Calculated properties

WNi$_{2}$O$_{6}$ (P4$_{2}$/mnm) was studied in r2SCAN+U, where its magnetic moment equals 0.0 μB per atom.

Within r2SCAN meta-GGA, Au2GaSi2 (P21/m) is found to have a magnetic moment of 0.0 μB per atom.

Within r2SCAN+rVV10, WBi$_{2}$O$_{7}$ (Pc) is found to have a magnetic moment of 0.0 μB per atom.

Within r2SCAN+rVV10, TiHfBa$_{2}$S$_{6}$ (P2$_{1}$/c) is found to have a magnetic moment of 0.0 μB per atom.

TiCu$_{2}$O$_{4}$ (P1) was studied in r2SCAN meta-GGA (remark: the magnetic order is undecided), where its magnetic moment equals 0.0 μB per atom.

TaTi$_{2}$CN$_{2}$ (P$\bar{3}$m1) was studied in r2SCAN meta-GGA, where its magnetic moment equals 0.0 μB per atom.

ZnCu$_{3}$O$_{4}$ (Cm) was studied in r2SCAN meta-GGA, where its magnetic moment equals 0.0 μB per atom.

Al$_{2}$DyPBr$_{6}$ (P2/c) was studied in r2SCAN+rVV10 (remark: 4f moments left out), where its magnetic moment equals 0.0 μB per atom.

CuTi2SbO6 (Amm2) was studied in r2SCAN+rVV10, where its magnetic moment equals 0.1 μB per atom.

Within r2SCAN meta-GGA, WCo$_{3}$N$_{5}$ (P$\bar{1}$) (remark: the magnetic order is undecided) is found to have a magnetic moment of 0.0 μB per atom.

Within r2SCAN+rVV10, AgGeSb$_{2}$ (Pm) is found to have a magnetic moment of 0.0 μB per atom.

Within r2SCAN meta-GGA, Ir$_{3}$Ca (Cmcm) is found to have a magnetic moment of 0.0 μB per atom.

KMg2SbTe (Pnma) was studied in HSE06+D3, where its magnetic moment equals 0.0 μB per atom.

Within r2SCAN meta-GGA, BaSrIn2Se5 (Cmc21) is found to have a magnetic moment of 0.0 μB per atom.

GeS$_{3}$ (Pnma) was studied in r2SCAN+rVV10, where its magnetic moment equals 0.0 μB per atom.

Within r2SCAN meta-GGA, W$_{3}$In$_{2}$N$_{6}$ (P6$_{3}$/mcm) is found to have a magnetic moment of 0.0 μB per atom.